DFT results

Cs3PuO4(OH)2·3H2O (C2/c) was studied in r²SCAN, where its sizes of spin moments (with spin-orbit coupling, Pu) equals 0.90 μB and its net spin moment (with spin-orbit coupling) equals 0.96 μB per formula unit.

Within r2SCAN+rVV10, monoclinic CuRbSe4U (P2_1/m) is found to have a sizes of spin moments (with spin-orbit coupling, U) of 1.40 μB and a net spin moment (with spin-orbit coupling) of 1.13 μB per formula unit.